Calculated properties

reaction N2H4* → 2 NH2* on Mo(110) precovered with 1.1 PhMe per nm², lateral cell area: 1.75 nm²; harmonic transition-state theory on rev-vdW-DF2 (remark: this method missed its lab check on clean surfaces' barriers); log10 of the forward rate constant in s⁻¹ at 200 °C 11.3; log10 of the forward rate constant in s⁻¹ at 300 °C 11.7; log10 of the forward rate constant in s⁻¹ at 400 °C 12.0; log₁₀(k_−1/s⁻¹), reverse step, per site with θ = 1 for each reacting adsorbate, T = 300 °C -12.8
the reaction CH3CH(CH3)OH* → CH3CH(CH2)OH* + H* on Rh(111) precovered with 1.3 hfac per nm², 1.57 nm² cell, hfac: hexafluoroacetylacetonate; harmonic transition-state theory on optB88-vdW//rev-vdW-DF2 (remark: the same calculation in rev-vdW-DF2 missed its lab check on clean surfaces' barriers; may be too fast, as any rise to the separated fragments isn't counted); log10 of the forward rate constant in s⁻¹ at 200 °C 6.8; log10 of the forward rate constant in s⁻¹ at 300 °C 7.9; log10 of the forward rate constant in s⁻¹ at 400 °C 8.6
CH₂CNH(ads) → CH₂CN(ads) + H(ads) on Al-terminated NiAl(100); harmonic transition-state theory on optB88-vdW//rev-vdW-DF2 (remark: the same calculation in rev-vdW-DF2 missed its lab check on barriers); log10 of the forward rate constant in s⁻¹ at 200 °C 1.0; log10 of the forward rate constant in s⁻¹ at 300 °C 3.1; log10 of the forward rate constant in s⁻¹ at 400 °C 4.7; log₁₀(k_−1/s⁻¹), reverse step, per site with θ = 1 for each reacting adsorbate, T = 300 °C -0.9; log10 γ at 300 °C, γ = reaction probability per gas-surface collision 0.0
reaction Ti(N(CH3)2)3(Cp)* → Ti(N(CH3)2)3* + (Cp)* on Si-terminated C54-TiSi2(111) precovered with 8.8 Cl per nm², lateral cell area: 1.82 nm²; harmonic transition-state theory on optB88-vdW//rev-vdW-DF2 (remark: the same calculation in rev-vdW-DF2 missed its lab check on clean surfaces' barriers; the surface itself rearranges; the layer rearranges into a lower form than its reference; an adsorbed state may be short-lived; counts from the reactant's rearranged layer; may include a further rebuilding of the surface; a lower path may have been missed; may be too fast, as any rise to the separated fragments isn't counted); log10 of the forward rate constant in s⁻¹ at 200 °C -3.3; log10 of the forward rate constant in s⁻¹ at 300 °C -0.3; log10 of the forward rate constant in s⁻¹ at 400 °C 1.7
CO loss from Ru(CH₂CHCHCH₂)(CO)₃* to give Ru(CH₂CHCHCH₂)(CO)₂* and CO* on Ru(0001) with a pre-existing adlayer of 7.5 CO per nm², lateral cell area: 1.59 nm²; harmonic transition-state theory on optB88-vdW//rev-vdW-DF2 (remark: the same calculation in rev-vdW-DF2 missed its lab check on clean surfaces' barriers; the saddle has no imaginary mode on a rigid slab; may be too fast, as any rise to the separated fragments isn't counted); log10 of the forward rate constant in s⁻¹ at 200 °C 12.7; log10 of the forward rate constant in s⁻¹ at 300 °C 12.7; log10 of the forward rate constant in s⁻¹ at 400 °C 12.8; log10(reaction probability per collision from the gas) at 300 °C, site blocking by the layer ignored 0.0
reaction Ir(C2H4)2(Cp)* → Ir(C2H4)(Cp)* + C2H4* on Ir(111) precovered with 1.9 (Cp) per nm², lateral cell area: 1.61 nm²; harmonic transition-state theory on optB88-vdW//rev-vdW-DF2 (remark: the same calculation in rev-vdW-DF2 missed its lab check on clean surfaces' barriers; the layer has a lower arrangement that the search missed; the barrier may be too high, as the path starts above the reactants' lowest state; may be too fast, as any rise to the separated fragments isn't counted); log10 of the forward rate constant in s⁻¹ at 200 °C -0.2; log10 of the forward rate constant in s⁻¹ at 300 °C 2.1; log10 of the forward rate constant in s⁻¹ at 400 °C 3.7; log10(reaction probability per collision from the gas) at 300 °C, site blocking by the layer ignored -5.0
reaction Hacac* → acac* + H* on Al/Cu-terminated η2-CuAl(001) (axes b < c < a), Hacac: acetylacetone (enol), acac: acetylacetonate; harmonic transition-state theory on r²SCAN+rVV10//rev-vdW-DF2 (remark: the same calculation in rev-vdW-DF2 missed its lab check on barriers; the surface itself rearranges); log10 of the forward rate constant in s⁻¹ at 200 °C 5.2; log10 of the forward rate constant in s⁻¹ at 300 °C 6.6; log10 of the forward rate constant in s⁻¹ at 400 °C 7.6; log₁₀(k_−1/s⁻¹), reverse step, per site with θ = 1 for each reacting adsorbate, T = 300 °C 1.8; log10 γ at 300 °C, γ = reaction probability per gas-surface collision 0.0
reaction Ru(Me-amd)2(CO)2* → Ru(CH3NC(CH3)NCH2)(Me-amd)(CO)2* + H* on Al-terminated RuAl(100) precovered with 1.9 Me-amd per nm², 1.61 nm² cell, Me-amd: N,N'-dimethylacetamidinate; harmonic transition-state theory on optB88-vdW//rev-vdW-DF2 (remark: the same calculation in rev-vdW-DF2 missed its lab check on clean surfaces' barriers; may be too fast, as any rise to the separated fragments isn't counted); log10 of the forward rate constant in s⁻¹ at 200 °C -0.1; log10 of the forward rate constant in s⁻¹ at 300 °C 2.3; log10 of the forward rate constant in s⁻¹ at 400 °C 3.9
surface reaction cyclo[C(CH₃)(SiCl₂)CHCHCHCH]* -> cyclo[C(CH₃)(SiCl)CHCHCHCH]* + Cl* on Si-terminated ZrSi₂(021) (cell setting with c < a < b); harmonic transition-state theory on RPBE//rev-vdW-DF2; log10 of the forward rate constant in s⁻¹ at 200 °C 6.1; log10 of the forward rate constant in s⁻¹ at 300 °C 7.2; log10 of the forward rate constant in s⁻¹ at 400 °C 7.9; log₁₀(k_−1/s⁻¹), reverse step, per site with θ = 1 for each reacting adsorbate, T = 300 °C 1.4
the reaction NiCp(NO)* → Ni(NO)* + (Cp)* on Ni/Si-terminated NiSi(111) precovered with 5.2 Cl per nm², 1.16 nm² cell; harmonic transition-state theory on r²SCAN+rVV10//rev-vdW-DF2 (remark: the same calculation in rev-vdW-DF2 missed its lab check on clean surfaces' barriers; the layer rearranges into a higher form than its reference, and a lower one may exist; the saddle has no imaginary mode on a rigid slab; the surface itself rearranges; the search may have missed a lower arrangement of the layer; a lower path may have been missed; DFT didn't follow the whole path; may be too fast, as any rise to the separated fragments isn't counted); log10 of the forward rate constant in s⁻¹ at 200 °C -10.4; log10 of the forward rate constant in s⁻¹ at 300 °C -6.4; log10 of the forward rate constant in s⁻¹ at 400 °C -3.6
reaction Cu(P(CH3)3)(Cp)* + O* → Cu(cyclo[CCHCHCHCH])(P(CH3)3)* + OH* on Cu(111); harmonic transition-state theory on r²SCAN+rVV10//rev-vdW-DF2 (remark: the same calculation in rev-vdW-DF2 missed its lab check on barriers); log10 of the forward rate constant in s⁻¹ at 200 °C, per site at unit coverages 4.9; log10 of the forward rate constant in s⁻¹ at 300 °C, per site at unit coverages 6.3; log10 of the forward rate constant in s⁻¹ at 400 °C, per site at unit coverages 7.2
CCCHC(CF)O* → CCCHC(C)O* + F* on θ-CuAl₂(101) (Al/Cu-terminated); harmonic transition-state theory on rev-vdW-DF2 (remark: this method missed its lab check on barriers; the surface itself rearranges); log10 of the forward rate constant in s⁻¹ at 200 °C 5.5; log10 of the forward rate constant in s⁻¹ at 300 °C 6.7; log10 of the forward rate constant in s⁻¹ at 400 °C 7.6; log₁₀(k_−1/s⁻¹), reverse step, per site with θ = 1 for each reacting adsorbate, T = 300 °C -11.4
the reaction WOF4* + Si* → WOF3* + SiF* on Si-terminated tetragonal WSi2(112) precovered with 14.5 Si per nm², 1.24 nm² cell; harmonic transition-state theory on optB88-vdW//rev-vdW-DF2 (remark: the same calculation in rev-vdW-DF2 missed its lab check on clean surfaces' barriers; an adsorbed state may be short-lived; the surface itself rearranges; the layer rearranges into a higher form than its reference, and a lower one may exist; the search may have missed a lower arrangement of the layer; may be too fast, as any rise to the separated fragments isn't counted); log10 of the forward rate constant in s⁻¹ at 200 °C, per site at unit coverages 1.8; log10 of the forward rate constant in s⁻¹ at 300 °C, per site at unit coverages 3.7; log10 of the forward rate constant in s⁻¹ at 400 °C, per site at unit coverages 5.1
CoCl₂* + SiCl₃* → CoCl* + SiCl₄* step on the (110) surface of CoSi₂ with mixed Co/Si termination; harmonic transition-state theory on r²SCAN+rVV10//rev-vdW-DF2 (remark: the same calculation in rev-vdW-DF2 missed its lab check on barriers; the saddle is only one stage's, and another may be higher; a much lower path may exist; DFT didn't follow the whole path); log10 of the forward rate constant in s⁻¹ at 200 °C, per site at unit coverages -10.8; log10 of the forward rate constant in s⁻¹ at 300 °C, per site at unit coverages -6.6; log10 of the forward rate constant in s⁻¹ at 400 °C, per site at unit coverages -3.7; log₁₀(k_−1/s⁻¹), reverse step, per site with θ = 1 for each reacting adsorbate, T = 300 °C -6.6
the reaction Ni(CH2CHCH2)(Cp)* → Ni(CH2CHCH)(Cp)* + H* on Ni-terminated δ-Ni2Si(100) (axes b < a < c) precovered with 5.7 CH3 per nm², 1.05 nm² cell; harmonic transition-state theory on rev-vdW-DF2 (remark: this method missed its lab check on clean surfaces' barriers; the layer rearranges into a higher form than its reference, and a lower one may exist; may be too fast, as any rise to the separated fragments isn't counted); log10 of the forward rate constant in s⁻¹ at 200 °C 3.0; log10 of the forward rate constant in s⁻¹ at 300 °C 4.6; log10 of the forward rate constant in s⁻¹ at 400 °C 5.7; log10(reaction probability per collision from the gas) at 300 °C, site blocking by the layer ignored -7.7